DFT results

With r2SCAN, we obtain for Zr2Cu3Zn9 (Cmcm) an average Bader volume of Zr of 15.4 Å^3, an average Bader volume of Cu of 14.1 Å^3 and an average Bader volume of Zn of 14.4 Å^3.
Calculations on BaGeNi (P2₁3, No. 198) with r2SCAN yield a stiffness matrix element C11 of 97.3 GPa, a stiffness matrix element C12 of 45.9 GPa and a stiffness matrix element C44 of 29.8 GPa.
With r2SCAN, we obtain for GeHfSe (P4/nmm, No. 129) a CIE 1976 lightness of 70, a CIELAB a* (+ red, − green) of -2, a CIELAB b* of -2 and a chroma in the CIE L*a*b* colour space of 3.
Calculations on CuLiS₃Zr (P2₁/m, No. 11) with HSE06 yield a calculated minimum vertical gap between the valence and conduction bands of 1.34 eV and a calculated electronic band gap Eg with SOC included of 1.12 eV.